First-principles data

According to r2SCAN, Mg5Ni2RuO8 in I4/mmm has a formation energy from the elements of -2.2 eV per atom.